DFT results

With HSE06 (relaxed in HSE06), we obtain for interstitial molecular N2 in amorphous In-Ga-Zn-O with In:Ga:Zn of 2:3:1 (relative to N2 gas with EF at the conduction band minimum, for a void-adjacent site whose q = 0 configuration is molecular N2 with neither N metal-bound) (remark: a learned potential made the glass; not checked against measurements; without dispersion; one site in one model) an E_f (q = 0) of 0.21 eV.